Computed values

| compound | symmetry | case | theory | remark | result |
|---|---|---|---|---|---|
| Zn₆Te₅S | P31m | - | DFT-LDA | - | harmonic mean of the directional hole effective masses 0.241 m₀ |
| Ge₅SiN₈ | Pm | under uniaxial strain of -1% in the [010] direction | GGA-PBEsol | doubtful | harmonic mean of the directional hole effective masses 3.800 m₀ |
| ferruccite (NaBF₄) | Cmcm | under +1.2% shear between [010] and [001] | GGA-PBEsol | doubtful | harmonic mean of the directional hole effective masses 6.561 m₀ |
| RbTlMg₂F₆ | P4/mmm | - | GGA-PBEsol | doubtful | harmonic mean of the directional hole effective masses 1.380 m₀ |
| WSSe | P6̄m2 | -2% biaxial strain parallel to (0001) | LDA+SOC | - | harmonic mean of the directional hole effective masses 0.592 m₀ |
| rock-salt NaI | - | under uniaxial strain of -3% in the [111] direction | GGA-PBEsol | - | harmonic mean of the directional hole effective masses 0.722 m₀; total energy per atom referenced to zero strain 1.719 meV/atom; axial stress under uniaxial loading (tensile positive) -0.520 GPa |
| InGaO3 | P63/mmc | +1.6% biaxial strain in the (0001) plane, other dimensions held | GGA-PBE | - | harmonic mean of the directional hole effective masses 1.579 m₀; total energy per atom referenced to zero strain 6.653 meV/atom; half-trace of the in-plane stress tensor (compression negative) 5.719 GPa |
| defect chalcopyrite ZnGa₂Te₄ | I4̄ | - | DFT-LDA | - | harmonic mean of the directional hole effective masses 0.184 m₀ |
| Ge2Si3 | Cm | at 2 GPa | GGA-PBE | - | harmonic mean of the directional hole effective masses 0.165 m₀ |
| Ba₂BiTaS₆ | R3̄ | - | GGA-PBE | - | harmonic mean of the directional hole effective masses 0.913 m₀ |
| SnGe₃Si₂N₈ | Pm | under uniaxial strain of -1.5% in the [100] direction, other dimensions fixed | GGA-PBEsol | doubtful | harmonic mean of the directional hole effective masses 1.596 m₀ |
| Ag₄FCl₃ | P4/mmm | - | rSCAN | - | harmonic mean of the directional hole effective masses 0.684 m₀ |